1. LiBa3Ca4 in R-3m: r2SCAN bulk elastic modulus 11 GPa
2. (110) perovskite-type Sc3InB surface: r2SCAN γ_surf 1.6 J/m²
3. Ba3Lu4O9 in R32: r²SCAN with independent particles and HSE06's gap reciprocal dispersive power 37.9, polarization anisotropy of the absorption onset 0.15 eV, independent-particle electronic dielectric constant 3.84, photovoltaic efficiency limit for an absorber thickness of 500 nm 0.0 %, α at λ = 589 nm 0.00 per μm
4. BiAsO4 in I41/a: r²SCAN+rVV10 formation energy per atom -1.5 eV/atom; vs experiment: BiAsO4 (phase not stated): formation enthalpy = -795.21 kJ/mol, or -1.3736 eV/atom (298.15 K)
5. TlNi4O8 in I4/m: r2SCAN formation energy per atom -0.9 eV/atom
6. magnesium germanium diphosphide (MgGeP2) in I-42d: HSE06 calculated smallest direct band-gap energy Eg,dir 2.07 eV, calculated Eg^SOC 2.07 eV; vs experiment: MgGeP2 (sphalerite, F-43m): band gap = 2.0 eV
7. K2Cd2W2Te4I3Cl3 in R3: r²SCAN+rVV10 volume per atom 30 A^3/atom
8. Ba2CaZn2As2F4 in I4/mmm, wavelength: 193: HSE06 with independent particles HSE06 absorption coefficient at 193 nm 122.73 per μm, HSE06 high-frequency dielectric constant in the independent-particle approximation 5.83